Crystal  Symmetry  Functional  Reflectance (λ = 450 nm) [%]  Reflectance (λ = 550 nm) [%]  Reflectance (λ = 633 nm) [%]  Reflectance (λ = 650 nm) [%]
ZnGa8Al2  C2/m  r2SCAN meta-GGA  88  87  88  88
YNi5Zn7  Imm2  r2SCAN meta-GGA  57  59  62  63
PdTe2  Cmc21  r2SCAN+rVV10  68  69  66  66
La3Pt8Zn  R3m  r2SCAN meta-GGA  54  51  51  51
TbB12  Fm-3m  r2SCAN meta-GGA  36  33  29  27
Ag8Ga3  C2/m  r2SCAN meta-GGA  70  74  75  76
Ca3Ru4Si4  I-43m  r2SCAN meta-GGA  35  39  49  51
Li2AuSn  F-43m  r2SCAN meta-GGA  29  24  78  81
CaGa2Bi  P4/mmm  r2SCAN meta-GGA  74  75  75  74
PdPt3Au  C2/m  r2SCAN meta-GGA  68  75  79  80
Mg2PtIn  P4/mmm  r2SCAN meta-GGA  65  75  80  80
SrPdIn4  Cmcm  r2SCAN meta-GGA  64  69  72  73
La2MgSi3  Fmmm  r2SCAN meta-GGA  44  44  42  43
Ir2Zn3Sn2  P63/mmc  r2SCAN meta-GGA  47  42  42  44
Ba3Pd2Bi3  Cmcm  r2SCAN+rVV10  41  36  35  37
CaY2ZrN4  P2/m  r2SCAN meta-GGA  26  27  29  29